Computed values

Compound, Space group, Case, Theory, Result
ordered In0.5Al0.5Sb, "Cm, monoclinic", +0.75% equibiaxial strain in (010), optB88-vdW, computed minimum direct band gap 0.387 eV
strontium lead neodymium oxide (SrPbNd4O8), "Amm2, orthorhombic", -, DFT-PBE, V/N 17 Å³ per atom